DFT results

At the r2SCAN+rVV10 level, amorphous Zn78W15In7 oxide (remark: a learned potential made the glass) shows a harmonic vibrational heat capacity per unit mass at 100 K of 0.205 J/g·K, a harmonic vibrational heat capacity per unit mass at 150 K of 0.287 J/g·K, a harmonic vibrational heat capacity per unit mass at 200 K of 0.348 J/g·K, a harmonic vibrational heat capacity per unit mass at 250 K of 0.392 J/g·K, a harmonic vibrational heat capacity per unit mass at 300 K of 0.424 J/g·K and a harmonic vibrational heat capacity per unit mass at 400 K of 0.465 J/g·K.

According to r2SCAN meta-GGA, Co60Al11B29 metallic glass (remark: a learned potential made the glass) has a harmonic vibrational heat capacity per unit mass at 500 K of 0.554 J/g·K and a harmonic vibrational heat capacity per unit mass at 600 K of 0.567 J/g·K.